- Pb2LaClF6 (space group R3m): r2SCANh volume 17.4 Å³/atom
- calcium phosphide CaP4 (space group P21/c): r²SCAN magnetic moment 0.00 μB/atom